DFT results

1. NiBe5 in F-43m, no spin: DFT-r2SCAN ρ_calc 3.57 g/cc, cohesive energy of the solid 4.19 eV atom⁻¹, density of states at the Fermi energy 0.17 per eV per atom
2. monoclinic NaMnO2: DFT-HSE06 calculated bandgap energy 3.8 eV
3. EuRh5InAs2 in P4/mmm: DFT-r2SCAN formation energy -0.7 eV atom⁻¹
4. YSc5Al2 in Amm2, orthorhombic: DFT-PBE magnetic moment 0.2 μ_B/atom
5. KEuSi2O6 in P4/mmm: DFT-r2SCAN formation energy -2.7 eV atom⁻¹
6. NaSmS2 in R-3m, rhombohedral: DFT-HSE06 (remark: 4f levels left out) calculated smallest direct band-gap energy Eg,dir 3.76 eV
7. BiHgS2Cl in P21/m, monoclinic: DFT (LDA) ρ_calc 6.80 g/cc
8. HfAs2 in Pnma, orthorhombic: DFT-r2SCAN atomic volume 19 Å3/atom
9. TlPF6 in R-3m, rhombohedral: r2SCAN0 formation energy -2.8 eV atom⁻¹
10. Pb2InF7 in Cm, monoclinic: DFT-HSE06 calculated bandgap energy 5.0 eV
11. TlWF6 in R-3m: DFT-HSE06 magnetic moment 0.1 μ_B/atom
12. LaNi2P2 in I4/mmm, tetragonal: DFT-PBE formation energy -1.0 eV atom⁻¹